DFT results

We ran DFT (PBE) on 3C-SiC (F-43m) and found that its ΔE (vs. R3m phase) is 0.12 meV/atom.